Calculated properties

| formula | symmetry | functional | CIELAB lightness L* | redness (a*) | b* | metric chroma C*ab |
|---|---|---|---|---|---|---|
| Sc2Pt3Cu3 | Pmmm | r2SCAN | 80 | -1 | 2 | 3 |
| YRh12B6 | R-3m | r2SCAN | 82 | 0.00 | 3 | 3 |
| La8Zn intermetallic | I4/mmm, No. 139 | r2SCAN | 90 | -1 | 0.00 | 1 |
| LaNiAu intermetallic | P21/c, No. 14 | r2SCAN | 79 | 0.00 | 2 | 2 |
| titanium tantalum fluoride (TiTaF) | Cm, No. 8 | r²SCAN+rVV10 | 74 | -2 | -3 | 3 |
| Zr5Cu4Al | P4/mmm | r2SCAN | 77 | 0.00 | 4 | 4 |
| yttrium nickel platinum phosphide (Y2Ni3PtP4) | P-4m2, No. 115 | r2SCAN | 76 | 2 | 0.00 | 2 |
| platinum gallium oxide (PtGaO4) | I41md, No. 109 | r2SCAN | 46 | -3 | -11 | 11 |